DFT results

tetragonal caustic soda (No. 129) was studied in rev-vdW-DF2, where its net magnetization equals 0.00 μB/atom.
Within r2SCAN, monoclinic NbOBrCl (No. 5) is found to have a heat of formation of -1.93 eV per atom.
Within r2SCAN, orthorhombic CaSbS2Br (No. 62) is found to have a theoretical density of 3.93 g/cm³, a decomposition energy (negative if stable) of 32 meV per atom and a cohesive energy of the solid of 3.68 eV per atom.
GaThSbO6 (P312) was studied in BEEF-vdW, where its cell volume per atom equals 13.4 Å^3/atom.
tetragonal KNa2BN2 (No. 139) was studied in r2SCAN+rVV10, where its cell volume per atom equals 14.9 Å^3/atom.
hexagonal Ta3GaB4 (No. 187) was studied in phonons alone in PBEsol, at 300 K, where its electronic mean free path ℓ at T = 300 K equals 10.1 nm.
orthorhombic ScCu2Zn2Ga (No. 65) was studied in r2SCAN, where its heat of formation equals -0.32 eV per atom.
Within PBEsol, Mg5Hg3Sb (P63/mcm) is found to have a theoretical density of 7.20 g/cm³ and a DOS at the Fermi level of 0.32 per eV per atom.
tetragonal NaBBr4 (No. 121) was studied in r2SCAN+rVV10, where its heat of formation equals -0.95 eV per atom.
Within r2SCAN, from the Fermi surface, orthorhombic CaRhP (No. 62) is found to have an average Drude plasma frequency of 3.15 eV.
cubic rubidium auride (No. 221) was studied in PBE, where its heat of formation equals -0.27 eV per atom.
Within PBEsol, cubic SrAgAu4 (No. 216) is found to have an ω_log of 7.1 meV and a λep⟨(ħω)²⟩ of 26 meV².
orthorhombic Ca2HfS4 (No. 55) was studied in HSE06, where its calculated band-gap energy equals 2.31 eV.
YAlO3 (Pnma) was studied in r2SCAN, where its theoretical density equals 5.35 g/cm³, its decomposition energy (negative if stable) equals -2 meV per atom and its cohesive energy of the solid equals 6.89 eV per atom. Measurements on YAlO3 (Pnma) find a density of 5.37 g/cm³ (298 K, Ce-activated).
Within r2SCAN+rVV10, trigonal Mg2Pt3CuBi3 (No. 156) is found to have a solar absorptance of a flat surface of 41 % and a plasmonic FOM (−Re ε/Im ε) at 800 nm of 0.85.
tetragonal Ca2CSb (No. 139) was studied in r2SCAN, where its theoretical density equals 3.41 g/cm³, its decomposition energy (negative if stable) equals 24 meV per atom and its cohesive energy of the solid equals 4.41 eV per atom.
RuIrSi2 (P21) was studied in r2SCAN, where its calculated band-gap energy equals 0.00 eV.
Within r2SCAN, for the best-conducting or the mean polarisation, orthorhombic ScZr2Se4 (No. 65) is found to have an energy ħω_pl of the lowest plasma resonance (highest-conductivity or mean polarisation) of 19.22 eV.
orthorhombic KTbCr2O8 (No. 19) was studied in r2SCAN, where its theoretical density equals 4.04 g/cm³ and its decomposition energy (negative if stable) equals -43 meV per atom.
rhombohedral dysprosium oxide chloride (No. 166) was studied in HSE06 (remark: 4f levels left out), where its calculated smallest valence-to-conduction band separation at the same k-point equals 6.30 eV.
Within r2SCAN, orthorhombic YbNiGa4 (No. 63) is found to have a theoretical density of 8.51 g/cm³, a decomposition energy (negative if stable) of -4 meV per atom, a cohesive energy of the solid of 3.53 eV per atom and a DOS at the Fermi level of 0.36 per eV per atom.
trigonal Li2HfN2 (No. 164) was studied in r2SCAN, averaged at 300 K, where its average hole effective mass equals 0.59 m0.
Within r2SCAN, tetragonal LiBeAs (No. 129) (temperature: 300, grain: 50) is found to have a κph ∥ c (300 K, BTE, r2SCAN) of 4.81 W m-1 K-1 and a κL/κL,bulk for a grain size of 50 nm (r2SCAN, 300 K) of 60 %.
Within r2SCAN+rVV10, tetragonal RbNbBr6 (No. 82) is found to have a theoretical density of 3.95 g/cm³ and a cohesive energy of the solid of 3.33 eV per atom.
Within r2SCAN+rVV10, YScS3 (Cmcm) is found to have a cell volume per atom of 20.5 Å^3/atom.
Within r2SCAN+rVV10, cubic NaLa3S4 (No. 221) is found to have a heat of formation of -2.31 eV per atom.
Within r2SCAN+D4, rhombohedral AlGeTe3 (No. 148) is found to have an exfoliation energy (E_exf) of 13.9 meV/Å².
Within an optimally tuned hybrid (PBE-based, with a spin-orbit correction), CdSiP2 (Pna21) is found to have a calculated Eg^dir − Eg (optimally tuned hybrid) of 0.11 eV.
orthorhombic NaZnSiO3(OH) (No. 19) was studied in r2SCAN, where its cell volume per atom equals 11.5 Å^3/atom.
Sr3O(O2)2 (I4/mmm) was studied in r2SCAN, where its heat of formation equals -2.27 eV per atom.
2H-niobium(IV) selenide was studied in r2SCAN+rVV10, for the best-conducting or the mean polarisation, where its energy ħω_pl of the lowest plasma resonance (highest-conductivity or mean polarisation) equals 20.79 eV.
Within r2SCAN, Mg2Pt2Al5B (P4/mbm) is found to have a cell volume per atom of 15.9 Å^3/atom.